DFT results

With r²SCAN+rVV10, we obtain for Si23.7B7.9K6O62.3 glass (remark: a learned potential made the glass) a volumetric mass density of 2.190 g/cm³, a modulus of elasticity of 48.6 GPa, an average cation coordination number of 4.29, a mean bond length of 1.907 Å and an E_form of -2.83 eV/atom.
With r²SCAN+rVV10, we obtain for germanium-antimony-tellurium glass (38 at.% Ge, 9 at.% Sb and 53 at.% Te) (remark: a learned potential made the glass) a volumetric mass density of 5.479 g/cm³, a modulus of elasticity of 24.9 GPa, a mean coordination number of 2.96, a mean bond length of 2.740 Å and an E_form of 0.0587 eV/atom.
With r²SCAN+rVV10, we obtain for Si28.5Al6.7B1.8O49.8N13.2 glass (remark: a learned potential made the glass) a volumetric mass density of 2.502 g/cm³, a modulus of elasticity of 99.5 GPa, an average cation coordination number of 3.94, a mean bond length of 1.669 Å and an E_form of -2.49 eV/atom.
With r²SCAN+rVV10, we obtain for amorphous Hf85Lu9Sr6 oxide (remark: a learned potential made the glass) a volumetric mass density of 9.091 g/cm³, a modulus of elasticity of 138 GPa, an average cation coordination number of 6.36, a mean bond length of 2.150 Å and an E_form of -3.73 eV/atom.
Calculations on non-crystalline iron-cobalt-zirconium (52 at.% Fe, 28 at.% Co and 20 at.% Zr) with r2SCAN meta-GGA (remark: a learned potential made the glass) yield a volumetric mass density of 7.711 g/cm³, a mean coordination number of 12.6, a mean bond length of 2.701 Å and an E_form of 0.000185 eV/atom.
Calculations on GeTeSe8 glass with r²SCAN+rVV10 (remark: a learned potential made the glass) yield a volumetric mass density of 4.344 g/cm³, a modulus of elasticity of 12.1 GPa, a mean coordination number of 2.21, a mean bond length of 2.411 Å and an E_form of 0.0138 eV/atom.
Calculations on amorphous As5Te59S36 with r²SCAN+rVV10 (remark: a learned potential made the glass) yield a volumetric mass density of 4.738 g/cm³, a modulus of elasticity of 17.9 GPa, a mean coordination number of 2.22, a mean bond length of 2.583 Å and an E_form of 0.118 eV/atom.
With r2SCAN meta-GGA, we obtain for Ni3B2 glass (remark: a learned potential made the glass) a volumetric mass density of 7.593 g/cm³, a mean coordination number of 11.3, a mean bond length of 2.280 Å and an E_form of -0.165 eV/atom.
Calculations on Si22.7Ti8.6Sr3.1O65.6 glass with r²SCAN+rVV10 (remark: a learned potential made the glass) yield a volumetric mass density of 2.772 g/cm³, a modulus of elasticity of 67.6 GPa, an average cation coordination number of 4.43, a mean bond length of 1.819 Å and an E_form of -3.08 eV/atom.
Calculations on amorphous Ga30Ge15Se55 with r²SCAN+rVV10 (remark: a learned potential made the glass) yield a volumetric mass density of 4.783 g/cm³, a modulus of elasticity of 35.4 GPa, a mean coordination number of 3.18, a mean bond length of 2.480 Å and an E_form of -0.452 eV/atom.
With r²SCAN+rVV10, we obtain for amorphous Sn15Se85 (remark: a learned potential made the glass) a volumetric mass density of 4.492 g/cm³, a modulus of elasticity of 13.2 GPa, a mean coordination number of 2.32, a mean bond length of 2.472 Å and an E_form of -0.0771 eV/atom.
With r²SCAN+rVV10, we obtain for silver-germanium-antimony-selenium glass (10 at.% Ag, 13 at.% Ge, 21 at.% Sb and 56 at.% Se) (remark: a learned potential made the glass) a volumetric mass density of 5.284 g/cm³, a modulus of elasticity of 22.6 GPa, a mean coordination number of 3.06, a mean bond length of 2.596 Å and an E_form of -0.167 eV/atom.
With r²SCAN+rVV10, we obtain for Si23Al13.7Y2.3O42.7N18.3 glass (remark: a learned potential made the glass) a volumetric mass density of 2.970 g/cm³, a modulus of elasticity of 136 GPa, an average cation coordination number of 4.21, a mean bond length of 1.784 Å and an E_form of -2.46 eV/atom.
Calculations on silicon-arsenic-selenium glass (48 at.% Si, 22 at.% As and 30 at.% Se) with r²SCAN+rVV10 (remark: a learned potential made the glass) yield a volumetric mass density of 3.524 g/cm³, a modulus of elasticity of 44.1 GPa, a mean coordination number of 3.17, a mean bond length of 2.357 Å and an E_form of -0.107 eV/atom.
With r²SCAN+rVV10, we obtain for Hf22.5Lu16.4Si2O29.5N29.5 glass (remark: a learned potential made the glass) a volumetric mass density of 9.508 g/cm³, a modulus of elasticity of 145 GPa, an average cation coordination number of 5.52, a mean bond length of 2.170 Å and an E_form of -2.67 eV/atom.
With r²SCAN+rVV10, we obtain for amorphous As40P15S45 (remark: a learned potential made the glass) a volumetric mass density of 3.195 g/cm³, a modulus of elasticity of 18.8 GPa, a mean coordination number of 2.55, a mean bond length of 2.296 Å and an E_form of -0.0266 eV/atom.
Calculations on non-crystalline cobalt-iron-hafnium (49 at.% Co, 40 at.% Fe and 11 at.% Hf) with r2SCAN meta-GGA (remark: a learned potential made the glass) yield a volumetric mass density of 9.446 g/cm³, a mean coordination number of 12.7, a mean bond length of 2.616 Å and an E_form of -0.00814 eV/atom.
Calculations on molybdenum-tungsten-boron glass (41 at.% Mo, 19 at.% W and 40 at.% B) with r2SCAN meta-GGA (remark: a learned potential made the glass) yield a volumetric mass density of 10.83 g/cm³, a mean coordination number of 11.6, a mean bond length of 2.564 Å and an E_form of -0.0381 eV/atom.
With r²SCAN+rVV10, we obtain for amorphous As18Ge17Te33Se32 (remark: a learned potential made the glass) a volumetric mass density of 4.829 g/cm³, a modulus of elasticity of 16.8 GPa, a mean coordination number of 2.53, a mean bond length of 2.524 Å and an E_form of -0.0284 eV/atom.
Calculations on Al25.9Mg11.9Ta3.3O58.9 glass with a learned potential yield a volumetric mass density of 3.545 g/cm³, an atomic density of 84.57 atoms/nm³ and an average cation coordination number of 4.62.
With r2SCAN meta-GGA, we obtain for Zr5TaN4 glass (remark: a learned potential made the glass) a volumetric mass density of 7.600 g/cm³ and an E_form of -1.21 eV/atom.
With a learned potential, we obtain for Al20.1Si13.4Y3.7O62.7 glass a volumetric mass density of 2.890 g/cm³, an atomic density of 77.16 atoms/nm³ and an average cation coordination number of 4.441.
With r2SCAN meta-GGA, we obtain for non-crystalline nickel-tungsten-tantalum-boron (50 at.% Ni, 24 at.% W, 14 at.% Ta and 12 at.% B) (remark: a learned potential made the glass) a volumetric mass density of 13.42 g/cm³, a mean coordination number of 11.9, a mean bond length of 2.579 Å and an E_form of 0.00217 eV/atom.
Calculations on non-crystalline nickel-boron (83 at.% Ni and 17 at.% B) with r2SCAN meta-GGA (remark: a learned potential made the glass) yield a volumetric mass density of 8.555 g/cm³, a mean coordination number of 12.0, a mean bond length of 2.390 Å and an E_form of -0.0181 eV/atom.